Crystal, Space group, System, Method, Result
CsCl-type RuV, -, "molybdenum substituting for vanadium, 1 out of 16", r2SCAN, substitution energy E_sub 0.94 eV
Ti₄TaC₅, No. 87, -, HSE06, N(E) within ~0.2 eV of EF 0.154 states/eV per atom